DFT results

Compound, Space group, System, Functional, Remark, Room-temperature resistivity [uOhm cm]
BaYTe2, R-3m, -, DFT-PBEsol, -, 27.2
Zr4Mo, C2/m, -, DFT-PBEsol, -, 66.3
SrCuSb, P-6m2, on the lattice of SrPtSb, DFT-PBEsol, doubtful, 57.0
CuTe2, Pnnm, -, DFT (r2SCAN), -, 33.9
BaLaRu2Ge2, P4mm, -, DFT-PBEsol, -, 74.7
Ta2CO, P3m1, constrained to the Ta2CN lattice, DFT (r2SCAN), -, 46.2
ZnRh2Pt, I4/mmm, -, DFT (r2SCAN), -, 52.4
CaNiSn2Ge, I4mm, -, DFT (r2SCAN), -, 25.4